Calculated properties

intermetallic CsAu3 (P6/mmm, #191) / DFT (r2SCAN) / ΔH_f -0.3 eV atom⁻¹
CsIr2Bi2 (I4/mmm), wavelength: 560, thickness: 10 / r2SCAN, from the optical spectrum / free-carrier plasma energy 3.01 eV
PbB2O3F2 (P31m, #157) / DFT (r2SCAN) / maximum thickness-extensional electromechanical coupling k_t² 21.2 % / highest longitudinal piezoelectric charge constant 15.5 pC/N / highest longitudinal piezoelectric stress constant 1.63 C/m2 / highest e31,f of a substrate-clamped film 1.08 C/m2 / maximum piezoelectric voltage constant g_33 117.8 mV m/N / highest thin-film figure of merit for energy harvesting (e31,f²/ε) 9.4 GPa
KAcPo2 (I41/amd, #141) / r2SCAN+rVV10 / lowest zone-centre optical mode frequency 31 1/cm / maximum phonon frequency ω_max at the Gamma point (no NAC) 148 1/cm
palladium platinum zinc selenide (Pd4PtZnSe) (P4/mmm, #123) / DFT (r2SCAN) / V/N 16 A^3/atom
Mn2FeH2 (I4/mmm) / r2SCAN, from the Fermi surface / mean plasma frequency 2.57 eV
Na2Ga2As2O7 (P-3), gap: G0W0 / the Bethe-Salpeter equation (on r2SCAN's bands, from G0W0's gap) / calculated optical gap (first bright exciton, based on the G₀W₀ band gap) 5.48 eV
molybdomenite (lead(II) selenite) / G0W0 with spin-orbit coupling / calculated electronic band gap 4.4 eV; vs lab value: band gap 3.17 eV
Cs2MoO2F4 (Cm, #8) / DFT (r2SCAN) / calculated electronic band gap 4.0 eV
copper(I) tetrathiophosphate (I-42m, #121) / DFT (r2SCAN) / net magnetization 0.0 Bohr magnetons per atom
molybdenum cobalt phosphide (Mo2CoP3) (P63/mmc, #194) / DFT (r2SCAN) / density 7.04 g/cc / formation energy ΔE_cp relative to the most competing phases -1 meV atom⁻¹ / cohesive energy 5.01 eV atom⁻¹ / Fermi-level density of states 0.34 per eV per atom
Sr2Mn2OSe2F2 (I4/mmm, #139) / DFT (r2SCAN) / ΔH_f -2.6 eV atom⁻¹
cesium tin phosphide (CsSnP) (P3m1, #156), gap: HSE06, wavelength: 589, thickness: 500 / an independent-particle absorption spectrum (r2SCAN, shifted to HSE06's gap) / calculated optical absorption edge minus bandgap 0.25 eV / polarization-dependent absorption edge shift 0.61 eV / α at λ = 589 nm 9.22 per μm / maximum theoretical power conversion efficiency (PCE) of a solar absorber layer 500 nm thick 23.3 % / optical constant n at 589 nm 3.48 / birefringence (λ = 589 nm) 0.685
lithium phosphide (LiP4) (C2/m, #12) / r2SCAN, for its lowest face / γ_s 0.17 J m⁻² / ionisation potential (IP) of the facet 4.01 eV
intermetallic TaZn2 (Fd-3m, #227) / PBEsol, Reuss's bound at 300 K / bulk modulus in the Reuss approximation at 300 K calculated with the PBEsol functional 164.1 GPa
strontium lutetium osmium hydride (SrLuOsH7) (P3m1, #156) / r2SCAN, static, by perturbation theory / static powder d_eff 10.98 pm/V / max. static d_eff (all polarizations parallel) 14.67 pm/V
sodium beryllium aluminum nitride (NaBeAlN2) (P2/m, #10) / DFT (r2SCAN) / V/N 10 A^3/atom
sulfur(VI) oxide (P21/c, #14) / r2SCAN+rVV10 / net magnetization 0.0 Bohr magnetons per atom
Ge5Te3Br4 (Imm2, #44) / optB86b-vdW / ΔH_f -0.3 eV atom⁻¹
intermetallic TiReTc2 (P4/mmm, #123) / DFT-PBE / V/N 15 A^3/atom
LiGeBr3 (R3c, #161), gap: HSE06 / the Bethe-Salpeter equation (on r2SCAN's bands, from HSE06's gap) / first bright exciton energy (based on the HSE06 gap) 3.31 eV
AgBr2 (C2/m), wavelength: 700, thickness: 10 / r2SCAN, from the optical spectrum / free-carrier plasma energy 3.27 eV
rock-salt manganous oxide (Fm-3m, #225) / r2SCAN+U / max. atomic moment 4.25 μB / magnetic polarization J 0.00 T / E(lowest non-FM order) − E(FM) -71 meV per magnetic atom; vs lab value: ordered moment 4.79 μB (for Mn)
actinium zinc oxide (Ac2ZnO4) (I4/mmm, #139) / DFT (r2SCAN) / conduction-band density of states effective mass 0.51 m_e / electron effective mass in the lightest direction 0.44 m_e / electron effective mass in the heaviest direction 0.72 m_e / interband spacing to the next-higher band at the electron band edge 1.51 eV / DOS effective mass m_d* for holes 2.10 m_e / effective hole mass m_h* along the direction of smallest mass 0.48 m_e
intermetallic FeCu3 (P4/mmm, #123) / DFT (r2SCAN) / net magnetization 0.0 Bohr magnetons per atom
molybdenum palladium aluminum boride (Mo2PdAl2B2) (Cmmm, #65) / DFT-PBEsol / ΔH_f -0.6 eV atom⁻¹
cesium sodium palladium phosphide (CsNaPdP2) (Cmcm, #63) / r2SCAN+rVV10 / V/N 25 A^3/atom
magnesium platinum oxide (MgPtO3) (R3c, #161) / r2SCAN, of the electrons alone / refractive index 2.856 / optical anisotropy Δn 0.133
barium strontium zirconium oxide (Ba2SrZr2O7) (I4/mmm, #139) / r2SCAN, of the electrons alone, at long wavelengths / refractive index 2.045 / optical anisotropy Δn 0.016
6H-barium metagermanate / DFT (r2SCAN) / V/N 12 A^3/atom
LuPdZn (P-62m), wavelength: 633, thickness: 10 / DFT-PBE / minimum plasma energy over polarizations 3.29 eV / R at 633 nm 62 % / −Re(ε)/Im(ε) at a wavelength of 633 nm 0.70 / lightness L* 79 / CIELAB a* 2 / CIE 1976 colour parameter b* 6
indium monochloride (Cmcm, #63) / hybrid DFT (HSE06) / calculated electronic band gap 1.5 eV